hybrid DFT (HSE06) predicts that Ga2PN in P4/mmm has a density of states within about 0.2 eV of the Fermi energy of 0.306 states/eV per atom and a ⟨vF⟩ of 5.797 10⁵ m/s.
DFT (r2SCAN) gives ZnCu₆Si in P6̄m2 a phonon contribution to the basal-plane electrical resistivity at 300 K of 8.268 micro-ohm cm, a phonon-limited electrical resistivity ρc at 300 K of 4.964 micro-ohm cm, an electron-phonon mass enhancement parameter λ of 0.288 and an electron MFP at 300 K of 14.88 nm.
hybrid DFT (HSE06) gives Zn₄S₃Te in R3m (-3% uniaxial strain parallel to [0001]) an average volume per atom of 22 Å³ per atom.
hybrid DFT (HSE06) gives Ta₂VCo₂Ni in C2/m a B0 of 254 GPa.
hybrid DFT (HSE06) predicts that Cs₂MoO₂S₂ in C2/c (-3.6% (001) biaxial strain) has a theoretical lowest direct bandgap of 3.285 eV.
BEEF-vdW predicts that KGaS₃ in Cmc2₁ has an electron band mass of 0.49 m_e.
DFT (r2SCAN) predicts that K2NiF4-type Rb2ZnF4 in I4/mmm has an average volume per atom of 17 Å³ per atom.
MACE-MPA-0+D3(BJ) (machine-learned potential) gives Hf₂Se₄IBr₃ in P1 a B0 of 27 GPa.
DFT-PBEsol gives KCa₂InCl₆ in R3 a static relative permittivity of 10.
PBEsol+DMFT predicts that CoB in Cmcm has a highest long-lived on-site d-electron moment in the paramagnetic (PM) phase of 0.113 μB, a max. d-shell μ_inst of 1.411 μB and a mass enhancement m*/m of 1.315.
hybrid DFT (HSE06) gives Al₃GaC₂O₂ in Fmm2 (uniaxially strained by +1.6% along [010], zero transverse strain) a theoretical lowest direct bandgap of 2.250 eV, an E_strained − E_unstrained of 2.624 meV/atom and an axial stress under uniaxial loading (tensile positive) of 4.538 GPa.
DFT-PBEsol predicts that Pb4CdTe3Se2 in C2/m (remark: doubtful: the cell and its end members may not have kept one structure) has a mixing energy relative to Pb₄CdTe₅ and Pb₄CdSe₅ in the I4/m structure of 16.86 meV/atom.
r²SCAN+D4 predicts that Ba₂PoTe in P4/mmm has an average volume per atom of 45 Å³ per atom.
DFT (r2SCAN) predicts that Ta₂Nb₇ in C2/m (-2% (100) biaxial strain) (remark: without LO-TO splitting) has a maximum zone-center phonon frequency (no LO-TO splitting) of 203 cm^-1.
PET-MAD-S 1.6 (machine-learned potential) predicts that SrCa₂SSe₂ in Immm (remark: without LO-TO splitting) has a maximum zone-center phonon frequency (no LO-TO splitting) of 221 cm^-1.
LDA (VWN) predicts that lanthanum sulfide iodide (LaSI) in R3̄m has a theoretical band gap Eg of 2.4 eV.
PET-OMat-S+D3(BJ) (machine-learned potential) predicts that GaBPSb in I2₁2₁2₁ has an average volume per atom of 19 Å³ per atom.
rMS-RPBEl predicts that In₄S₄TeSe in Imm2 (sheared by +3% between the [010] and [001] axes) has a theoretical lowest direct bandgap of 1.903 eV.
hybrid DFT (HSE06) gives MgCrCl₆ in R3̄ an average volume per atom of 22 Å³ per atom.
hybrid DFT (HSE06) predicts that SrPtCu₄ in P6̄m2 has a theoretical band gap Eg of 0.0 eV.
r²SCAN+D3(BJ) predicts that Be₂SeTe in I4̄2d (+2.25% (100) biaxial strain) has an E_strained − E_unstrained of 7.539 meV/atom and a half-trace of the in-plane stress tensor (compression negative) of 2.673 GPa.
DD-r²SCANH gives Zr2TiS3H3Br3 in Cm a theoretical band gap Eg of 2.5 eV.
HSE03 predicts that LaIr2B2N in I4/mmm (+1.6% uniaxial strain along [001], other dimensions held) has a theoretical band gap Eg of 0.0 eV.
r²SCAN+D3(BJ) predicts that Pt₆AgSb in Fm3̄m has a ΔHf of -0.1 eV atom⁻¹.